First-principles data

| compound | case | functional | remark | C_Q (e²qQ/h) of ¹¹⁵In [MHz] | η$_{Q}$ |
|---|---|---|---|---|---|
| amorphous InGaZnO4 of low density (5.24 g/cm³) | In atom (bonded to 6 O at 2.04 to 2.44 Å), defect-free, quenched sample 4 | DFT (r2SCAN) | such values missed their lab check, which had only other elements; a learned potential made the glass; the sign means little, as η is near 1 | 336 | 0.91 |